Computed values

diamond (carbon), Ir at a substitutional site, lowest-energy configuration for each charge state
functional: DD-r2SCAN
isotropic elastic dipole in charge state +1 with the Fermi level at the VBM (positive for lattice expansion): 39.0 eV

rock salt titanium nitride, O interstitial, most stable configuration on the diffusion path
functional: r²SCAN
remark: not checked against measurements
elastic dipole P, with Pij = P δij (positive for expansion of the host): 21.4 eV

diamond cubic silicon (Fd-3m, cubic), Cd interstitial, lowest-energy configuration for each charge state
functional: r²SCAN
isotropic elastic dipole in charge state +2 with the Fermi level at the VBM (positive for lattice expansion): 11.9 eV

Au (Fm-3m), Mg on Au's site
functional: r²SCAN
remark: the same calculation in PBEsol missed its lab check
elastic dipole P, with Pij = P δij (positive for expansion of the host): -0.9 eV

zinc blende gallium phosphide (F-43m, cubic), Co-on-Ga substitution, lowest-energy configuration for each charge state
functional: DD-r2SCAN
remark: not checked against measurements
isotropic elastic dipole in charge state -1 with the Fermi level at the VBM (positive for lattice expansion): -1.8 eV

CaF2-type nickel disilicide, Ag-on-Ni substitution
functional: PBEsol
remark: not checked against measurements
elastic dipole P, with Pij = P δij (positive for expansion of the host): 14.3 eV

body-centered cubic molybdenum, Re at a substitutional site
functional: r²SCAN
remark: the same calculation in PBEsol missed its lab check
elastic dipole P, with Pij = P δij (positive for expansion of the host): -1.6 eV

fluorite-type CoSi2 (Fm-3m), Ge on Co's site
functional: PBEsol
remark: not checked against measurements
elastic dipole P, with Pij = P δij (positive for expansion of the host): 13.0 eV

bcc tungsten, Li at a substitutional site
functional: r²SCAN
remark: the same calculation in PBEsol missed its lab check
elastic dipole P, with Pij = P δij (positive for expansion of the host): -5.9 eV

fcc aluminum, Ru at a substitutional site
functional: PBEsol
remark: this method missed its lab check
elastic dipole P, with Pij = P δij (positive for expansion of the host): -5.2 eV

diamond-cubic germanium, Li interstitial, lowest-energy configuration for each charge state
functional: r²SCAN
isotropic elastic dipole in charge state +1 with the Fermi level at the VBM (positive for lattice expansion): 4.1 eV

B2 NiAl (Pm-3m), Mo on Al's site
functional: RPBE
remark: not checked against measurements
elastic dipole P, with Pij = P δij (positive for expansion of the host): 4.1 eV

rock salt magnesium oxide, vacancy on the O sublattice, lowest-energy configuration for each charge state
functional: r²SCAN
remark: not checked against measurements
isotropic elastic dipole in charge state +2 with the Fermi level at the VBM (positive for lattice expansion): 6.7 eV

zinc blende indium phosphide, Al interstitial, most stable configuration on the diffusion path
functional: PBEsol
remark: the same calculation in r2SCAN missed its lab check
isotropic elastic dipole in charge state +3 with the Fermi level at the VBM (positive for lattice expansion): 10.2 eV

Cu (copper) (Fm-3m, cubic), Hf at a substitutional site
functional: r²SCAN
remark: the same calculation in PBEsol missed its lab check
elastic dipole P, with Pij = P δij (positive for expansion of the host): 11.0 eV

zinc-blende ZnS (F-43m), Cu on Zn's site, in its lowest form at each charge
functional: HSE06
remark: not checked against measurements
isotropic elastic dipole in charge state -1 with the Fermi level at the VBM (positive for lattice expansion): -1.9 eV

bcc iron (Im-3m, cubic), Be at a substitutional site
functional: RPBE
remark: this method missed its lab check
elastic dipole P, with Pij = P δij (positive for expansion of the host): -1.2 eV

Ag (silver) (Fm-3m, cubic), P at a substitutional site
functional: r²SCAN
remark: the same calculation in PBEsol missed its lab check
elastic dipole P, with Pij = P δij (positive for expansion of the host): -0.9 eV

zinc blende SiGe (F-43m, cubic), Na interstitial, ordered alloy, lowest-energy configuration along the migration path
functional: PBEsol
remark: not checked against measurements
isotropic elastic dipole in charge state +1 with the Fermi level at the VBM (positive for lattice expansion): 8.3 eV

B2 RuAl (Pm-3m), Ga on Al's site
functional: PBEsol
remark: not checked against measurements
elastic dipole P, with Pij = P δij (positive for expansion of the host): 0.4 eV

L12 scandium trialuminide (Pm-3m, cubic), Mo-on-Sc substitution
functional: r²SCAN
remark: not checked against measurements
elastic dipole P, with Pij = P δij (positive for expansion of the host): -6.3 eV

rock salt titanium carbide, Ru-on-Ti substitution
functional: RPBE
remark: not checked against measurements
elastic dipole P, with Pij = P δij (positive for expansion of the host): -2.1 eV

zinc blende gallium arsenide, vacancy on the As sublattice, lowest-energy configuration for each charge state
functional: r²SCAN
isotropic elastic dipole in charge state +3 with the Fermi level at the VBM (positive for lattice expansion): 11.5 eV

3C-silicon carbide (F-43m, cubic), B-B pair (B(Si)–B(C)), lowest-energy configuration for each charge state
functional: DD-r2SCAN
remark: not checked against measurements
isotropic elastic dipole in charge state 0 (positive for lattice expansion): 0.3 eV

fcc cobalt, Mo at a substitutional site
functional: RPBE
remark: this method missed its lab check
elastic dipole P, with Pij = P δij (positive for expansion of the host): 5.2 eV

cubic zirconium nitride, Cl-on-N substitution
functional: RPBE
remark: not checked against measurements
elastic dipole P, with Pij = P δij (positive for expansion of the host): 18.6 eV

c-boron nitride, C-on-N substitution, lowest-energy configuration for each charge state
functional: DD-r2SCAN
remark: not checked against measurements
isotropic elastic dipole in charge state -1 with the Fermi level at the VBM (positive for lattice expansion): 5.6 eV

fcc iridium (Fm-3m, cubic), Pd at a substitutional site
functional: RPBE
remark: the same calculation in PBEsol missed its lab check
elastic dipole P, with Pij = P δij (positive for expansion of the host): 1.5 eV

fcc rhodium, Ru at a substitutional site
functional: RPBE
remark: the same calculation in PBEsol missed its lab check
elastic dipole P, with Pij = P δij (positive for expansion of the host): -0.5 eV